Computed values

Ga dangling bond (backed by three N) with added F near the interface of SiO2 on the polar faces of Al0.25Ga0.75N, 0.5 Å into the Al0.25Ga0.75N from interface 1, the metal face, (0001), of Al0.25Ga0.75N against SiO2 | HSE06 (remark: one site in one model; shallow levels aren't counted; a lower structure may be missing; the passivant doesn't stay bonded at the defect; the defect moves or rebonds away from this site) | stable charge state for E_F from E_V to E_C in Al0.25Ga0.75N: 0.00 e
an N dangling bond (backed by three Ga) with O in place of the N near the interface of Al2O3 on Al0.25Ga0.75N(0001), 1.2 Å into the Al0.25Ga0.75N from interface 2, the N face, (000-1), of Al0.25Ga0.75N against Al2O3 | HISS (remark: one site in one model; shallow levels aren't counted) | stable charge state for E_F from E_V to E_C in Al0.25Ga0.75N: 0.00 e